Simulation summary

Compound & Case & Method & Remark & ¹⁴N NQCC [MHz] & Spin density integrated over the atom's Voronoi cell [electrons] \\
\hline
beta-Si$_{3}$N$_{4}$ & Sb$_{\mathrm{N}}$ defect, charge -1, spin 1/2, on the N site with 3 Si at a mean 1.74 Å, about Cs symmetry, nucleus: N with 3 Si at 1.73 to 1.77 Å, 3.09 Å from the atom with the most spin & r²SCAN on HSE06 geometries & this charge is never the stable one & -2.25 & 0.058 \\